Simulation summary

bare α-Al2O3(0001), C atom (bonded to 3 F and C; one of 2 alike) of intact adsorbed hexafluoroacetylacetone (enol), coverage 0.73 per nm² | r2SCAN ΔSCF on r2SCAN+rVV10 geometries (remark: not checked against measurements; at best metastable, as a reacted form is lower; a bond of the surface opens) | initial-state part of the C 1s shift (relative to C bonded to 3 F and C in gaseous Hhfac, a mean over 2 such atoms) 0.29 eV